Calculated properties

Task: estimate the DLPNO-CCSD(T)/CBS//B3LYP-D4 plus ωB97M-V/SMD solvation result for the reaction of the NH2O⁻ ion with SiH2(GeH3)-H (a cluster model of SiGe) in water that breaks the Si-H bond (3 additional explicit water molecules, 1 M etchant, associative mechanism) (remark: this method missed its lab check; the vibrations don't confirm a saddle).
Answer: Gibbs free energy of the first transition state (Si-O bond formation) relative to the separated reactants at 25 °C 33.6 kJ/mol

Task: estimate the PBE0-D3(BJ)/SMD//B3LYP-D4 result for the aqueous reaction Si(NH2)F2-N(SiH3)2 + H3PO4 + H3O⁺ (Si–N cleavage, silicon nitride cluster model) (reactants plus 3 explicit H2O, preformed etchant complex conc. 1 M, associative mechanism) (remark: this method missed its lab check; no saddle was found, so a constrained structure stands in for it).
Answer: Gibbs free energy of the first transition state (Si-O bond formation) relative to the separated reactants at 25 °C 11.4 kJ/mol

Q: What does PBE0-D3(BJ)/SMD//B3LYP-D4 give for Si-C cleavage by NH2O⁻(aq) in SiF3-CH2SiH3 (cluster model for SiC or SiCO) (3 additional explicit water molecules, 1 M etchant, associative mechanism) (remark: this method missed its lab check; no saddle was found, so a constrained structure stands in for it)?
A: The Gibbs energy change at 25 °C on going from the separated reactants to transition state 1 (Si-O formation accompanied by 2 H transfers) is 45.6 kJ/mol.

Task: estimate the ωB97M-V/C-PCM//B3LYP-D4 result for the aqueous cleavage of the Si-C bond of SiF3-CH=CH2 (a cluster model of a low-k film, as made or after a plasma) by acid hydrolysis with H3O⁺ (3 additional explicit water molecules, 1 M etchant, associative mechanism) (remark: this method missed its lab check; no saddle was found, so a constrained structure stands in for it; in ωB97M-V/SMD it lies below a neighboring minimum, so is no barrier from that side; probably too high, as the hydronium must stay beside the bond).
Answer: Gibbs free energy of the first transition state (Si-O bond formation) relative to the separated reactants at 25 °C 68.7 kJ/mol

Task: estimate the LC-ωPBE-D3(BJ)/SMD//B3LYP-D4 result for the aqueous cleavage of the Si-C bond of SiF3-CH2Cl (a cluster model of a low-k film, as made or after a plasma) by F⁻ (3 additional explicit water molecules, 1 M etchant, associative mechanism) (remark: this method missed its lab check; no saddle was found, so a constrained structure stands in for it).
Answer: Gibbs free energy of the first transition state (Si-F bond formation) relative to the separated reactants at 25 °C 31.9 kJ/mol

Q: What does PBE0-D3(BJ)/SMD//B3LYP-D4 give for the Ge(OH)F2-GeH3 + CH3COOOH reaction (aqueous Ge-Ge oxidation, cluster model of Ge) (1 M etchant, +3 explicit H2O, multi-step oxidation) (remark: this method missed its lab check; no saddle was found, so a constrained structure stands in for it)?
A: The relative Gibbs free energy of TS1 (Ge-O bond making, Ge-Ge bond breaking, 25 °C, separated reactants = 0) is 38.4 kJ/mol.

Task: estimate the r2SCAN-D4/SMD//B3LYP-D4 result for Ge–O bond cleavage in GeF3-OSiH3, a cluster model of oxidized SiGe, via acidic hydrolysis with H3O⁺ in aqueous solution (3 additional explicit water molecules, 1 M etchant, associative mechanism) (remark: this method missed its lab check; no saddle was found, so a constrained structure stands in for it).
Answer: ΔG_TS1 referenced to the separate reactants (Ge–O bond making and H transfer, T = 25 °C) 32.4 kJ/mol

Task: estimate the ωB97M-V/C-PCM//B3LYP-D4 result for the aqueous cleavage of the Ge-Ge bond of Ge(OH)2-Ge on an edge of a ten-atom cage cut from germanium and capped with H, as on a (100) face (a cluster model of germanium) by water (3 further explicit waters, in pure water, direct path with no adduct) (remark: this method missed its lab check; no saddle was found, so a constrained structure stands in for it).
Answer: relative Gibbs free energy of TS1 (Ge-O bond making, Ge-Ge bond breaking, 25 °C, separated reactants = 0) 130.4 kJ/mol

Q: What does ωB97M-V/C-PCM//B3LYP-D4 give for the oxidation of the silicon model compound SiH(SiH3)2–H at the Si–H bond with HO2⁻ in water (non-concerted oxidation, 1 mol dm⁻³ etchant, no further explicit water molecules) (remark: this method missed its lab check; in ωB97M-V/SMD it lies below a neighboring minimum, so is no barrier from that side; with so few waters the separated reactants lie too high, so the etchant seems too reactive)?
A: The Gibbs free energy of the first transition state (Si-O bond formation) relative to the separated reactants at 25 °C is 7.6 kJ/mol.

Q: What does r2SCAN-D4/SMD//B3LYP-D4 give for the cleavage of the Si-N bond in Si(OH)3-NHSi(OH)3 (Si3N4 cluster model) by aqueous HF in the presence of H3PO4 (reactants plus 3 explicit H2O, preformed etchant complex conc. 1 M, associative mechanism) (remark: this method missed its lab check; in ωB97M-V/SMD it lies below a neighboring minimum, so is no barrier from that side)?
A: The Gibbs energy change at 25 °C on going from the separated reactants to transition state 1 (Si-F formation accompanied by 2 H transfers) is 12.8 kJ/mol.

Q: What does LC-ωPBE-D3(BJ)/SMD//B3LYP-D4 give for the aqueous Si(OSiH3)(OH)2-OSiH3 + H3PO4 reaction (Si–O cleavage, SiO2 cluster model) (3 additional explicit water molecules, 1 M etchant, associative mechanism) (remark: this method missed its lab check)?
A: The ΔG_TS1 referenced to the separate reactants (Si–O bond making and H transfer, T = 25 °C) is 56.4 kJ/mol.

Task: estimate the r2SCAN-D4/SMD//B3LYP-D4 result for the aqueous cleavage of the Ga-O bond of [Ga(OH)3-OSi(OH)3]⁻ (a cluster model of a silicate of Ga) by HF with H3O⁺ (3 additional explicit water molecules, 1 M preassociated etchant, incoming ligand binds to the metal first) (remark: this method missed its lab check; includes the metal's uptake of water; the metal may hold too few waters; forms with a further bridge, which can be much lower, were left out).
Answer: Gibbs free energy of the first transition state (Ga-F bond formation) relative to the separated reactants at 25 °C -27.5 kJ/mol